| Formula | Case | Functional | Remark | Result |
|---|---|---|---|---|
| bare cubic TaN(100), distorted | surface Ta atom (bonded to 5 N, and to Cl and Mo of the adsorbate; 0.4 Å below the adsorbate-free surface's top heavy atom) beside intact adsorbed MoOCl4, coverage 0.65 per nm² | r2SCAN on r2SCAN+rVV10 geometries | the thin slab distorts; the surface is metastable, as it has a lower form; partly dissociated, with a bond stretched by over 18%; at best metastable, as a reacted form is lower | Bader charge of Ta (ground state) 1.96 e; Bader charge of Ta (with the core hole, counting its charge) 1.47 e |
| SiHCl₃ at Si-terminated WSi₂(112) (tetragonal polymorph) precovered by 4.8 CH₃ per nm² | in-plane cell area 1.24 nm² | r2SCAN+rVV10//rev-vdW-DF2 | the same calculation in rev-vdW-DF2 missed its lab check on clean surfaces | adsorption energy (negative if bound) -0.30 eV; change in adsorption energy from the clean surface (positive if weaker) 0.11 eV |
| initially clean Al(111) surface with F at a coverage of 3.6 × 10¹⁴ cm⁻² | recoil ejection of AlF from the surface, kick along the outward normal to the group AlF as a whole with ligands that it shared with its neighbours, which has 8 Al-Al and 1 F-Al bonds to the surface and whose Al lies 3.72 Å below the highest atom, 0.83 nm² cell at 0 K | RPBE on r2SCAN geometries | the same calculation in r2SCAN missed its lab check on differences between elements' cohesive energies | frozen-atom removal energy (to take neutral AlF far away with every atom frozen) 2.82 eV |
| baddeleyite-type HfO₂ | Zr–Zr defect pair (ZrHf–ZrHf), charge -1, spin 1/2, about C1 symmetry, nucleus: Hf with 7 O at 2.04 to 2.26 Å, 3.56 Å from the atom with the most spin | r2SCAN on HSE06 geometries | - | net spin on the atom (in its Voronoi cell) 0.012 electrons |
| Si(111):H (1 H per top Si) | etch step (*Si)GeBr3 + HBr(g) → *SiH + GeBr4(g) (HBr breaking the last Ge-Si back bond), simulation cell of 1.15 nm² | r2SCAN+rVV10 | - | change in the cell's outward dipole (after the step, with any gaseous product gone, from the surface before the step) 0.38 e Å |
| gaseous Te(CF3)2 | name: bis(trifluoromethyl)tellurium | binary-encounter-Bethe (BEB) theory on G0W0 levels//ωB97X-D3(BJ) | this method missed its lab check | peak total electron-impact ionization cross section 14.1 Å² |
| amorphous mixed oxide of indium, gallium and zinc in the atomic proportions 1:4:1 | In atom (bonded to 5 O at 2.08 to 2.34 Å), melt-quench model no. 4, without defects | r2SCAN | such values missed their lab check, which had only other elements; a learned potential made the glass | quadrupole coupling C_Q of ¹¹⁵In -260 MHz; field-gradient asymmetry η 0.74 |
| hydroxylated α-cristobalite SiO₂(101) (single silanols, 4.9 OH/nm²) | band of the C-C stretch of CH3 bonded to C (mixed with the rock of CH3 bonded to C; skeletal bend at C bonded to three C and N; the highest in wavenumber of 3 such; 4 modes per cell) at the reacting site after the step O-H* + Mo(NtBu)2(NMe2)2 → O-Mo(NtBu)2(NMe2)* + HNMe2, in-plane cell area of 1.6 nm² | rev-vdW-DF2 | not checked against measurements; the product may have lower forms | infrared intensity (per cell, field normal to the surface) 14 km/mol |
| tetragonal (P42/nmc) HfO2 with Ho on 6.25% of the cation sites and compensating vacancies on 1.56% of the O sites | stress-free, one quasi-random Hf30Ho2O63 cell | r2SCAN | not checked against measurements; the tetragonal cell is distorted, and is tetragonal only on average; the atoms moved further after the cell was relaxed, which leaves some stress | mean optical permittivity 4.67 |
| H_i in a-In-Sn-Zn-O (In:Sn:Zn = 4:1:1) | - | r2SCAN | a learned potential made the glass; probably too shallow; leaves out levels buried in the valence band | standard deviation over sites of the filled Kohn-Sham level of H (charge -1) 0.13 eV |
| a regular Si-Si bond with added Cl near the interface of nitrided SiO2 on Si(001) | 1.2 Å into the Si from interface 1 | TASK | one site in one model; the same calculation in HSE06 missed its lab check | transition level above valence band of Si (+1/-1) 0.09 eV |
| reaction Ti(N(CH3)2)2Cl2* → Ti(N(CH3)2)Cl2* + N(CH3)2* on Si-terminated C54-TiSi2(111) precovered with 5.1 I per nm² | in-plane cell area 1.36 nm² | harmonic transition-state theory on rev-vdW-DF2 | this method missed its lab check on clean surfaces' barriers; the surface itself rearranges; any barrier to entering the layer is left out; only an estimate, as no saddle converged; may be too fast, as any rise to the separated fragments isn't counted | log10 of the reaction probability per collision from the gas (300 °C, if the layer doesn't block it) -9.5 |
| MoO₂I₂(ads) → MoOI₂(ads) + O(ads) on Mo(110) at a Zn precoverage of 14.3 nm⁻² | in-plane cell area 1.12 nm² | optB88-vdW//rev-vdW-DF2 | the same calculation in rev-vdW-DF2 missed its lab check on clean surfaces' barriers; DFT didn't follow the whole path | energy of the transition state relative to the gas-phase reactant -0.54 eV; energy of the transition state less that on the clean surface, both relative to the gas 5.21 eV |
| gas-phase abstraction by atomic O from Co(tmeda)Cl₂, giving Co(CH₃N(CH₂)CH₂CH₂N(CH₃)CH₃)Cl₂ and OH | tmeda: tetramethylethylenediamine | r2SCAN-D4//ωB97X-D3(BJ) | the same calculation in ωB97M-V missed its lab check on transition metals' reaction enthalpies; spin-contaminated | reaction enthalpy at 298 K -123.1 kJ/mol |
| V_O defect in the vicinity of the interface between HfO₂/SiO₂ and Si₀.₅Ge₀.₅(001) coherently strained to Si | 0.3 Å into the Si0.5Ge0.5 from interface 1, the upper (001) face of Si0.5Ge0.5 against SiO2, total charge 0, reaction: Si-Si + HF → Si-F + H-Si | HISS | one path at one site in one model; an end point may not be fully relaxed; more than one step, with one saddle converged; not checked against measurements | forward barrier 1.22 eV; reverse barrier 1.95 eV |
| Ce-substituted Pca2₁ HfO₂, 6.25% of cation sites | (001) epitaxial film, biaxial strain of +1%, alloy modelled by one Hf₃₀Ce₂O₆₄ SQS, spatially uniform switching where the spacer layers turn polar and the polar layers turn into spacers | HSE06 on r2SCAN+rVV10 geometries | - | calculated band gap (at the transition state) 4.18 eV |